Within r²SCAN, the (1 0 1) surface of gadolinium iron boride (GdFe<sub>2</sub>B<sub>2</sub>) in I4/mmm (6.7 Å film) is found to have a work function of 4.6 eV.

The (1 1 0) surface of intermetallic NbVRu<sub>2</sub> in P4/mmm (6.2 Å film) was studied in r²SCAN, where its work function equals 4.7 eV.

The (110) surface of ZrTa4C5 in I4/mmm (9.0 Å film) was studied in PBEsol, where its work function equals 3.5 eV. As measured, Ta0.8Zr0.2C (alloy) has a work function of 4.01 eV (polycrystal, 1800 K, effective work function for A = 120 A/cm2/K2, vacuum hot-pressed, thermionic emission).

The (1 0 1) surface of intermetallic Rh<sub>2</sub>CoAl<sub>3</sub> in P4/mmm (11.1 Å film) was studied in r²SCAN (remark: doubtful), where its work function equals 4.0 eV.

Within r2SCAN+rVV10, the (11-20) surface of CsPo in P6<sub>3</sub>/mmc (6.2 Å film) (remark: doubtful) is found to have a work function of 1.9 eV.

The (1 0 1) surface of intermetallic MgTi in P4/nmm (10.9 Å film) was studied in r²SCAN, where its work function equals 3.6 eV.

The (1 0 0) surface of intermetallic InSn<sub>3</sub> in I4/mmm (4.7 Å film) was studied in v2-sregTM (remark: doubtful), where its work function equals 4.5 eV.

The (11-20) surface of LaPt4CuGa2 in R-3m (8.5 Å film) was studied in rev-vdW-DF2, where its work function equals 4.7 eV.

Within HISS, the (010) surface of Pd13Ni2 in P-1 (12.6 Å film) is found to have a work function of 4.6 eV.

Within r2SCAN+rVV10, a two-dimensional structure of GeSb<sub>2</sub>SeTe<sub>3</sub> in Pm (2 layers) (remark: doubtful) is found to have a work function of 5.5 eV.

Within optPBE-vdW, the (1 1 0) surface of intermetallic MgY<sub>2</sub>Sc in P4/mmm (12.4 Å film) is found to have a work function of 3.3 eV.

Within r²SCAN, the (1 0 0) surface of alpha-MoB (6.2 Å film) is found to have a work function of 4.3 eV.

Within SCAN+rVV10, the (1 0 0) surface of sodium palladium selenide (Na<sub>2</sub>PdSe<sub>2</sub>) in Cmc2<sub>1</sub> (5.5 Å film) is found to have a work function of 4.1 eV.

Within r²SCAN, the (10-10) surface of yttrium iron silicide (Y<sub>2</sub>Fe<sub>3</sub>Si) in P6<sub>3</sub>/mmc (4.4 Å film) is found to have a work function of 2.9 eV.

Within HSE06, a film, in (100) orientation, of hafnium silicide (Hf<sub>3</sub>Si) (about 11 Å thick, with Ti for the outermost Hf) is found to have a work function of 3.8 eV.

The (010) surface of W3Mo2 in Fmmm (4.5 Å film) was studied in optB88-vdW, where its work function equals 4.7 eV.